Crystal, Symmetry, System, Theory, Theoretical energy gap between occupied and unoccupied states [eV]
ordered Sn0.375Ge0.375Si0.25, Pmm2, "lead at the tin position (PbSn) (next to 4 Si), 1 out of 12", hybrid DFT (HSE06), 0.148